DFT results

PET-OMat-S+D3(BJ) (machine-learned potential) predicts that SrSiN2 in #122 has an elastic stiffness constant C44 of 92.26 GPa, a ν_VRH of 0.270, an aggregate compressional wave velocity VP of 7.208 km s⁻¹, a S-wave velocity of the polycrystalline material of 4.046 km s⁻¹ and a Debye temperature from elastic wave velocities of 568.7 K.

PBEsol gives MgRh2CuB in #123 an elastic stiffness constant C44 of 40.17 GPa, an intraband plasma frequency ωp (isotropic average) of 2.292 eV, an in-plane Drude plasma frequency of 2.262 eV, a Drude ħω_p (c-axis component) of 2.351 eV, a direction-averaged resistivity scaling figure of merit (ρ0λ) of 54.47 10⁻¹⁶ Ω m² and a ρλ figure of merit for basal-plane transport of 58.88 10⁻¹⁶ Ω m².

PET-OMAD-S (machine-learned potential) predicts that BaCaLa2Cu in #123 has an elastic stiffness constant C44 of 8.25 GPa, a ν_VRH of 0.199, an aggregate compressional wave velocity VP of 3.162 km s⁻¹, a S-wave velocity of the polycrystalline material of 1.938 km s⁻¹ and a Debye temperature from elastic wave velocities of 191.0 K.

PBEsol predicts that KICl2 in P63/mmc has an elastic stiffness constant C44 of -0.08 GPa.

MACE-MPA-0 (machine-learned potential) predicts that TaRh2Al in I4/mmm has an elastic stiffness constant C44 of 95.68 GPa, a ν_VRH of 0.362, an aggregate compressional wave velocity VP of 5.396 km s⁻¹, a S-wave velocity of the polycrystalline material of 2.506 km s⁻¹ and a Debye temperature from elastic wave velocities of 342.2 K.

PET-MAD-S 1.6 (machine-learned potential) gives TiIrP in #189 an elastic stiffness constant C44 of 79.36 GPa, a ν_VRH of 0.300, an aggregate compressional wave velocity VP of 5.468 km s⁻¹, a S-wave velocity of the polycrystalline material of 2.920 km s⁻¹ and a Debye temperature from elastic wave velocities of 403.3 K.

MACE-MPA-0 (machine-learned potential) predicts that ScCd3AlO6 in #160 has an elastic stiffness constant C44 of 17.35 GPa, a ν_VRH of 0.389, an aggregate compressional wave velocity VP of 5.457 km s⁻¹, a S-wave velocity of the polycrystalline material of 2.324 km s⁻¹ and a Debye temperature from elastic wave velocities of 326.3 K.

SevenNet-l3i5 (machine-learned potential) gives Lu2OSeF2 in #166 an elastic stiffness constant C44 of 49.44 GPa, a ν_VRH of 0.324, an aggregate compressional wave velocity VP of 4.426 km s⁻¹, a S-wave velocity of the polycrystalline material of 2.256 km s⁻¹ and a Debye temperature from elastic wave velocities of 306.3 K.

PET-OMAD-S (machine-learned potential) predicts that scheelite-type scandium vanadate in #88 has an elastic stiffness constant C44 of 47.14 GPa, a ν_VRH of 0.372, an aggregate compressional wave velocity VP of 7.316 km s⁻¹, a S-wave velocity of the polycrystalline material of 3.299 km s⁻¹ and a Debye temperature from elastic wave velocities of 509.4 K.

PBEsol gives rock-salt TiN in Fm-3m an elastic stiffness constant C44 of 169.2 GPa, a ν_VRH of 0.229, an aggregate compressional wave velocity VP of 10.13 km s⁻¹, a S-wave velocity of the polycrystalline material of 6.009 km s⁻¹ and a Debye temperature from elastic wave velocities of 942.0 K. When TiN (Fm-3m) is measured, the C44 is 170 GPa (cubic), the Poisson's ratio is 0.25, the longitudinal speed of sound is 9.4 km/s (Brillouin scattering), the transverse speed of sound is 5.72 km/s (Brillouin scattering) and the Debye temperature is 636 K (B1, calorimetric, computed per mole of metal atoms, not per mole of all atoms, low-temperature specific heat).

PET-MAD-S 1.6 (machine-learned potential) predicts that MgCd4ZnSe6 in P3m1 has an elastic stiffness constant C44 of 15.31 GPa, a ν_VRH of 0.341, an aggregate compressional wave velocity VP of 3.781 km s⁻¹, a S-wave velocity of the polycrystalline material of 1.859 km s⁻¹ and a Debye temperature from elastic wave velocities of 206.2 K.

GFN1-xTB (tight binding) gives InAl2P2As in #156 an elastic stiffness constant C44 of 20.23 GPa, a ν_VRH of 0.329, a Vickers hardness predicted by an empirical model of 3.886 GPa, an aggregate compressional wave velocity VP of 5.246 km s⁻¹, a S-wave velocity of the polycrystalline material of 2.651 km s⁻¹ and a Debye temperature from elastic wave velocities of 310.7 K.

PET-MAD-S 1.6 (machine-learned potential) predicts that Pb5C4Ge in #119 has an elastic stiffness constant C44 of 31.08 GPa, a ν_VRH of 0.311, an aggregate compressional wave velocity VP of 3.457 km s⁻¹, a S-wave velocity of the polycrystalline material of 1.810 km s⁻¹ and a Debye temperature from elastic wave velocities of 217.6 K.

PET-OMAD-S (machine-learned potential) gives In3Ga3Al2As8 in #160 an elastic stiffness constant C44 of 26.09 GPa, a ν_VRH of 0.283, a Vickers hardness predicted by an empirical model of 4.548 GPa, an aggregate compressional wave velocity VP of 4.440 km s⁻¹, a S-wave velocity of the polycrystalline material of 2.443 km s⁻¹ and a Debye temperature from elastic wave velocities of 277.9 K.

PET-OMat-S (machine-learned potential) predicts that Pb2CdSnSe4 in #166 has an elastic stiffness constant C44 of 24.62 GPa, a ν_VRH of 0.332, an aggregate compressional wave velocity VP of 3.198 km s⁻¹, a S-wave velocity of the polycrystalline material of 1.605 km s⁻¹ and a Debye temperature from elastic wave velocities of 176.9 K.

MACE-MPA-0 (machine-learned potential) gives Co3Al2 in #166 an elastic stiffness constant C44 of 28.39 GPa, a ν_VRH of 0.359, an aggregate compressional wave velocity VP of 5.528 km s⁻¹, a S-wave velocity of the polycrystalline material of 2.591 km s⁻¹ and a Debye temperature from elastic wave velocities of 372.1 K.

MACE-MPA-0 (machine-learned potential) gives Cd3N2 (cadmium nitride) in #194 an elastic stiffness constant C44 of 31.84 GPa, a ν_VRH of 0.360, an aggregate compressional wave velocity VP of 4.443 km s⁻¹, a S-wave velocity of the polycrystalline material of 2.078 km s⁻¹ and a Debye temperature from elastic wave velocities of 272.0 K.

PBEsol+D3(BJ) gives NaSnAs in #186 an elastic stiffness constant C44 of 19.66 GPa and a ν_VRH of 0.249.

PET-OMat-S (machine-learned potential) gives K2Ca2AsP in #115 an elastic stiffness constant C44 of 5.88 GPa, a ν_VRH of 0.343, an aggregate compressional wave velocity VP of 4.344 km s⁻¹, a S-wave velocity of the polycrystalline material of 2.125 km s⁻¹ and a Debye temperature from elastic wave velocities of 223.0 K.

PET-OMat-S (machine-learned potential) gives HgBiAs in #160 (remark: doubtful: it relaxed to a cell whose proportions differ from the given one's by over 8%) an elastic stiffness constant C44 of 4.94 GPa, a ν_VRH of 0.330, an aggregate compressional wave velocity VP of 1.831 km s⁻¹, a S-wave velocity of the polycrystalline material of 0.923 km s⁻¹ and a Debye temperature from elastic wave velocities of 96.82 K.

PET-MAD-S 1.6 (machine-learned potential) gives BaZnSnSi2 in #119 an elastic stiffness constant C44 of 19.79 GPa, a ν_VRH of 0.372, an aggregate compressional wave velocity VP of 3.632 km s⁻¹, a S-wave velocity of the polycrystalline material of 1.641 km s⁻¹ and a Debye temperature from elastic wave velocities of 192.5 K.

SOGGA predicts that AuCuGa2Se4 in I-42m has an elastic stiffness constant C44 of 28.86 GPa, a highest Γ-point phonon frequency of the simulation cell of 253.4 1/cm, a ν_VRH of 0.362, an aggregate compressional wave velocity VP of 3.891 km s⁻¹, a S-wave velocity of the polycrystalline material of 1.812 km s⁻¹ and a Debye temperature from elastic wave velocities of 215.0 K.

PBEsol gives Zr3Nb3Ir2 in #155 an elastic stiffness constant C44 of 84.26 GPa, a ν_VRH of 0.351, an aggregate compressional wave velocity VP of 5.033 km s⁻¹, a S-wave velocity of the polycrystalline material of 2.414 km s⁻¹ and a Debye temperature from elastic wave velocities of 309.3 K.

PBEsol gives LaSrMgIn in #216 an elastic stiffness constant C44 of 33.76 GPa, an intraband plasma frequency ωp (isotropic average) of 2.346 eV, a direction-averaged resistivity scaling figure of merit (ρ0λ) of 35.47 10⁻¹⁶ Ω m², a ν_VRH of 0.252, an aggregate compressional wave velocity VP of 3.626 km s⁻¹ and a S-wave velocity of the polycrystalline material of 2.089 km s⁻¹.

MACE-MPA-0 (machine-learned potential) gives HfAg5 in P4/mmm an elastic stiffness constant C44 of 51.39 GPa, a ν_VRH of 0.385, an aggregate compressional wave velocity VP of 3.301 km s⁻¹, a S-wave velocity of the polycrystalline material of 1.429 km s⁻¹ and a Debye temperature from elastic wave velocities of 181.1 K.

PET-OMat-S (machine-learned potential) predicts that Cu2InAlSe4 in I-42m has an elastic stiffness constant C44 of 32.76 GPa, a ν_VRH of 0.322, an aggregate compressional wave velocity VP of 4.197 km s⁻¹, a S-wave velocity of the polycrystalline material of 2.152 km s⁻¹ and a Debye temperature from elastic wave velocities of 249.9 K.

PBEsol predicts that Ba2AuP in #225 has an elastic stiffness constant C44 of 21.98 GPa, a ν_VRH of 0.260, an aggregate compressional wave velocity VP of 3.266 km s⁻¹, a S-wave velocity of the polycrystalline material of 1.859 km s⁻¹ and a Debye temperature from elastic wave velocities of 200.4 K.

PET-MAD-S 1.6 (machine-learned potential) predicts that Cd4SSe2Te in #115 has an elastic stiffness constant C44 of 22.88 GPa, a ν_VRH of 0.346, an aggregate compressional wave velocity VP of 3.566 km s⁻¹, a S-wave velocity of the polycrystalline material of 1.728 km s⁻¹ and a Debye temperature from elastic wave velocities of 187.4 K.

PET-OMAD-S (machine-learned potential) predicts that BaCaAgAu2 in I-4m2 has an elastic stiffness constant C44 of 19.72 GPa, a ν_VRH of 0.344, an aggregate compressional wave velocity VP of 2.889 km s⁻¹, a S-wave velocity of the polycrystalline material of 1.408 km s⁻¹ and a Debye temperature from elastic wave velocities of 159.3 K.

MACE-MPA-0+D3(BJ) (machine-learned potential) predicts that K2CuIrH6 in #164 has an elastic stiffness constant C44 of 5.45 GPa and a ν_VRH of 0.296.

PET-MAD-S 1.6 (machine-learned potential) gives MgLa2N2 in #139 an elastic stiffness constant C44 of 64.76 GPa, a ν_VRH of 0.246, an aggregate compressional wave velocity VP of 5.374 km s⁻¹, a S-wave velocity of the polycrystalline material of 3.119 km s⁻¹ and a Debye temperature from elastic wave velocities of 386.1 K.

PBEsol predicts that CaBa3 in #225 has an elastic stiffness constant C44 of 11.67 GPa, a ν_VRH of 0.266, an aggregate compressional wave velocity VP of 2.262 km s⁻¹, a S-wave velocity of the polycrystalline material of 1.277 km s⁻¹ and a Debye temperature from elastic wave velocities of 112.6 K.